First-principles data

When ScTi4N5 [Immm] is calculated with r2SCAN, the N(EF) is 0.37 per eV per atom. We ran r2SCAN+rVV10 on BiPd2Sr2 [C2/c, No. 15] and found that its N(EF) is 0.43 per eV per atom. When BiFeY4 [C2/c, No. 15] is calculated with r2SCAN, the N(EF) is 0.48 per eV per atom. We ran r2SCAN on Bi2GaIn8 [Immm, No. 71] and found that its N(EF) is 0.42 per eV per atom. We ran r2SCAN on Zn6PtSr [P4/mmm, No. 123] and found that its N(EF) is 0.45 per eV per atom. We ran r2SCAN on SnGa3Ca4 [Pmm2, No. 25] and found that its N(EF) is 0.51 per eV per atom. When Cr2Y2C3 [C2/m, No. 12] is calculated with r2SCAN, the N(EF) is 0.41 per eV per atom. We ran r2SCAN on Sn2InPd [P21/m, No. 11] and found that its N(EF) is 0.41 per eV per atom. When NbN [P-62m, No. 189] is calculated with r2SCAN, the N(EF) is 0.12 per eV per atom. When Bi5Ca2Sr4 [Ibam, No. 72] is calculated with r2SCAN+rVV10, the N(EF) is 0.34 per eV per atom. We ran r2SCAN on Pt6Cu5 [P1] and found that its N(EF) is 0.64 per eV per atom. When RhNi3Hf4 [Pmm2, No. 25] is calculated with r2SCAN, the N(EF) is 0.65 per eV per atom. We ran r2SCAN on Ba3Ge4Si2 [C2/m] and found that its N(EF) is 0.37 per eV per atom. We ran r2SCAN on La3Y4In4 [Immm] and found that its N(EF) is 0.65 per eV per atom. We ran r2SCAN on anti-CdI2-type Ti2O [P-3m1, No. 164] and found that its N(EF) is 0.31 per eV per atom. We ran r2SCAN on SnRuHf [Pnma, No. 62] and found that its N(EF) is 0.19 per eV per atom. When PdBaSb [P-6m2, No. 187] is calculated with r2SCAN+rVV10, the N(EF) is 0.55 per eV per atom. We ran r2SCAN on Ni3La4C5 [C2/m, No. 12] and found that its N(EF) is 0.48 per eV per atom. When Sn3Pt12Rh [P4/mmm, No. 123] is calculated with r2SCAN, the N(EF) is 0.74 per eV per atom. When Ga4PdIrSc2 [Amm2, No. 38] is calculated with r2SCAN, the N(EF) is 0.49 per eV per atom. We ran r2SCAN on W4Mn3 [P6/mmm] and found that its N(EF) is 0.59 per eV per atom. We ran r2SCAN on Ni2TaHf3 [Fmm2, No. 42] and found that its N(EF) is 0.74 per eV per atom. We ran r2SCAN on Y2Zr2N3 [C2/m] and found that its N(EF) is 0.33 per eV per atom. We ran r2SCAN on In7Mg12Sr2 [P-3, No. 147] and found that its N(EF) is 0.48 per eV per atom. We ran r2SCAN on L10 ZnPt and found that its N(EF) is 0.29 per eV per atom. We ran r2SCAN on MnFePd3 [C2/m] and found that its N(EF) is 0.48 per eV per atom. When SrRuO3 [R-3c] is calculated with r2SCAN, the N(EF) is 0.23 per eV per atom. When Ni4Sr2GeSi [P-3m1, No. 164] is calculated with r2SCAN, the N(EF) is 0.54 per eV per atom. When Sn3Cu3S8 [R-3m, No. 166] is calculated with r2SCAN, the N(EF) is 0.25 per eV per atom. When Au5Ba3 [Cmcm, No. 63] is calculated with r2SCAN, the N(EF) is 0.38 per eV per atom. When Ir3Rh2 [I4/mmm, No. 139] is calculated with r2SCAN, the N(EF) is 1.09 per eV per atom. We ran r2SCAN on ScIn2S4 [Imma] and found that its N(EF) is 0.40 per eV per atom.